Computed values

formula	case	method	remark	initial-state Zn 1s binding-energy shift (relative to its element's mean in the defect-free film) [eV]	initial-state Zn 1s binding-energy shift (relative to the same atom without the defect) [eV]
In-Zn-O in the amorphous phase (In:Zn at. ratio 2:1)	Zn atom (bonded to 4 O; 3.92 Å from the defect) at interstitial H (charge -1; as a hydroxyl; nearest metals Zn at 2.3 Å, Zn at 2.4 Å, Zn at 2.7 Å, In at 2.7 Å and In at 3.0 Å)	r²SCAN	not checked against measurements; a learned potential made the glass; it may ionize in a larger cell; metals trap two of the electrons, and in HSE06 such forms are almost never as stable as charge +1; without the cell's charged background, about 0.2 eV higher per unit of positive charge; with the core hole its sign may differ	0.14	0.06
Ga-Zn-O in the amorphous phase (Ga:Zn at. ratio 1:5)	Zn atom (bonded to 4 O; 3.62 Å from the defect) at an O vacancy holding one H (charge -1; as H on metal; the missing O was bonded to 2 Ga and 1 Zn; nearest metals Ga at 1.4 Å, Ga at 1.6 Å, Zn at 1.7 Å, Zn at 3.2 Å and Zn at 3.3 Å)	r²SCAN	not checked against measurements; a learned potential made the glass; it may ionize in a larger cell; metals trap two of the electrons, and in HSE06 such forms are almost never as stable as charge +1; without the cell's charged background, about 0.2 eV higher per unit of positive charge; with the core hole its sign may differ	-0.03	-0.09